First-principles data

crystal & space group & method & remark & hole conductivity effective mass (directional harmonic mean) [mₑ] \\
\hline
Sb2O3 & P63mc & PBEsol & - & 0.875 \\
FeNaSb2O6 & R3 & r2SCAN & not the ground state; doubtful & 3.174 \\
VRb2SeCl5 & I4mm & PBEsol & doubtful & 1.534 \\
Sn2ZnMgO6 & R3 & r2SCAN & - & 1.876 \\